First-principles data

1. initially bare Al(110), after adsorbing 2.2 S per nm², removal of one surface atom as Al(g), 0.90 nm² cell: RPBE//r²SCAN+rVV10 (remark: not checked against measurements; an upper bound) energy cost of removal at the easiest site found, with any ligands abstracted from the surface 3.10 eV
2. gas-phase dissociative electron attachment e⁻ + CuCl(PMe3) → Cu(PMe3) + Cl⁻: r²SCAN-D4//ωB97X-D3(BJ) (remark: not checked against measurements) 0 K thermochemical threshold energy 1.63 eV
3. the reaction Ru(EtCp)(dmpd)* → Ru(CH3C(CH)CHC(CH2)CH3)(EtCp)* + H* on Ru(0001), dmpd: 2,4-dimethylpentadienyl: RPBE//rev-vdW-DF2 (remark: this method puts whole depositions too far uphill; an adsorbed state has a lower form, perhaps behind a barrier) ΔE of reaction with adsorbates at infinite separation -1.98 eV
4. silver adatom on free-standing single-layer phosphorene: r²SCAN+rVV10 (remark: not checked against measurements) binding energy of the free neutral atom to the sheet (positive if bound) 1.50 eV